Computed values

MS-PBEl predicts that a (11-20)-oriented trigonal Zr2O surface (P-3m1) (4.9 Å film) has a vacuum work function of 2.95 eV.
PBEsol gives a (100) film of V3Mo (about 9 Å thick ({100} on the underlying cubic axes), with Cr for the outermost V) a mean nearest-neighbour (NN) spacing of 2.503 angstrom, a thickness between the outermost atoms of 7.243 angstrom and a nearest-neighbour separation between a substitutional atom and the host film of 2.464 angstrom.
HSE12s predicts that a (110) film of Sc4PdIn3 (about 9 Å thick (on the ordered crystal's own axes), with Ga for the outermost In) has a near-Fermi-level density of states (DOS, window half-width ≈ 0.2 eV) of 0.511 states/eV per atom.
r2SCAN predicts that a (0 1 0)-oriented monoclinic Cd4HgSeTe4 surface (Cm) (6.8 Å film) has an ionization potential of 5.46 eV.
r2SCAN+SOC gives tetragonal RhHg2 (P4/mmm) a near-Fermi-level density of states (DOS, window half-width ≈ 0.4 eV) of 0.388 states/eV per atom.
r2SCAN+SOC gives Au3Ag2In (P-6m2) a near-Fermi-level density of states (DOS, window half-width ≈ 0.4 eV) of 0.299 states/eV per atom.
MS0 gives trigonal Cs2NaMnH6 (P-3m1) a net spin moment of 0.20 μ_B/atom.
PBEsol gives Ta substituting for Zr (8-fold site) in Zr5NiSb3 (P63/mcm) (1 in 20) a near-Fermi-level density of states (DOS, window half-width ≈ 0.4 eV) of 0.645 states/eV per atom.
r2SCAN+D3(BJ) gives a neutral vacancy on the Se sublattice (site 2 of 6) in trigonal Ga8TeSe6S (P3m1) (48-atom cell) an average nearest-neighbor outward relaxation at the defect site of -0.318 angstrom and a largest atomic shift in the host crystal of 0.319 angstrom.
HSE06 gives a neutral Zr-on-Pd antisite defect (site 3 of 4) in tetragonal Hf2ZrPd9 (P4/mmm) (24-atom cell, from the pure elements) (remark: doubtful: it includes the strain energy of another functional's geometry) a ΔEf of 2.65 eV.
HSE06 gives a (1 0 0)-oriented tetragonal Cd2SnGeP4 surface (I-4) (11.6 Å film) a calculated energy gap of 1.47 eV.
r2SCAN+D3(BJ) gives VSnS2Se2 (Pm) an average volume per atom of 22.0 Å³/atom.
r2SCAN gives triclinic Cd3Zn3SeTe5 (P1) a cell parameter a of 4.420 angstrom, a unit-cell edge length b of 7.681 angstrom and a lattice parameter c of 11.74 angstrom.
r2SCAN predicts that γ-Sn3N4 has an average volume per atom of 13.2 Å³/atom.
PET-MAD-S 1.6 (machine-learned potential) predicts that monoclinic Cd5STeSe3 (Cm) has an average volume per atom of 23.5 Å³/atom.
r2SCAN predicts that a Cd-for-Sn substitution (5-fold site) in orthorhombic Ba2Ag4InSn3 (C222) (1 in 9) has a cell parameter a of 6.847 angstrom, a unit-cell edge length b of 6.850 angstrom, a lattice parameter c of 11.46 angstrom, an average of the 5 shortest interatomic distances from the doping site of 2.880 angstrom and a ΔV_atom/V_atom of 0.195 %.
MS-PBEl gives a neutral vacancy on the Hf sublattice in trigonal HfZr3Sb2P2 (P3m1) (32-atom cell) a near-Fermi-level density of states (DOS, window half-width ≈ 0.4 eV) of 0.449 states/eV per atom.
r2SCAN+SOC predicts that a Ge-for-In substitution in damiaoite (PtIn2) (1 in 16) has a ΔE_sub of 0.61 eV.
MS-B86bl gives a (0 0 1)-oriented orthorhombic AuAg surface (Imma) (14.2 Å film) a near-Fermi-level density of states (DOS, window half-width ≈ 0.2 eV) of 0.293 states/eV per atom.
MS-PBEl predicts that TaVB3 (Cmcm) has a near-Fermi-level density of states (DOS, window half-width ≈ 0.4 eV) of 0.311 states/eV per atom.
r2SCAN gives a neutral vacancy on the In sublattice in rhombohedral Sc2In2AlN5 (R-3m) (40-atom cell) (remark: doubtful: the moment doesn't fit the electron count, so bands are partly filled on this k-mesh) a net magnetic moment of the simulation cell (spin only) of 1.285 Bohr magnetons and a highest spin magnetic moment among all atomic sites of 0.430 Bohr magnetons.
r2SCAN predicts that a (0 0 1)-oriented monoclinic Zr2VN2 surface (C2/m) (11.0 Å film) has a net spin moment of 0.29 μ_B/atom.
PBEsol predicts that a Si-for-Ge substitution (site 1 of 2) in trigonal Ti2Ge (P31m) (1 in 9) has a ΔE_sub of -0.29 eV.
r2SCAN+SOC predicts that a Sn-for-In substitution (site 5 of 5) in monoclinic In5AlAs6 (Pm) (1 in 10) (remark: doubtful) has a ΔE_sub of 1.18 eV.